Calculated properties

1. CsCl (Cmmm, no. 65), ε_biaxial = -3%, strain plane (110): DFT (LDA) calculated largest energy gap near the Fermi level 4.829 eV, calculated HOMO-LUMO energy gap ΔEHL 4.829 eV; vs observed: unstrained CsCl (CsCl type, Pm-3m): band gap 8.3 eV (mostly low-temperature values)
2. HfSSe, I_S defect in a sheet, x_I = 8.33%: RPBE calculated largest energy gap near the Fermi level 0.759 eV, calculated HOMO-LUMO energy gap ΔEHL 0.000 eV
3. HgZnSSe (P3m1), neutral S vacancy, 36-atom cell: DFT (PBE) calculated largest energy gap near the Fermi level 0.207 eV, calculated HOMO-LUMO energy gap ΔEHL 0.207 eV
4. ordered W0.75Mo0.25SSe (Cm, no. 8), Cl_Se defect (site 4 of 4), x_Cl = 25%: PBE+D3(BJ) calculated largest energy gap near the Fermi level 0.291 eV, calculated HOMO-LUMO energy gap ΔEHL 0.000 eV
5. ScFeO3 (R32, no. 155), V_Sc^0 defect, simulation box of 40 atoms: PBEsol0 calculated largest energy gap near the Fermi level 2.778 eV, calculated HOMO-LUMO energy gap ΔEHL 2.778 eV, net μ_spin per cell 3 μB, highest spin moment of any atom 3.974 μB
6. CuNa4KSb2 (R-3m, no. 166), Te_Sb defect, substitution level 1/8: DFT (LDA) calculated largest energy gap near the Fermi level 0.509 eV, calculated HOMO-LUMO energy gap ΔEHL 0.000 eV
7. γ-InSe (R3m, no. 160): HSE06@PBE calculated largest energy gap near the Fermi level 0.779 eV, calculated HOMO-LUMO energy gap ΔEHL 0.779 eV; vs observed: band gap 1.32 eV (rhombohedral, indirect)
8. ZnS (Cm, no. 8), V_Zn^0 defect (site 6 of 7), simulation box of 42 atoms: DFT (PBEsol) (remark: doubtful: the moment doesn't fit the electron count, so bands are partly filled on this k-mesh) calculated largest energy gap near the Fermi level 1.847 eV, calculated HOMO-LUMO energy gap ΔEHL 0.000 eV; vs observed: undoped ZnS (cubic, F-43m): band gap 3.68 eV (298 K)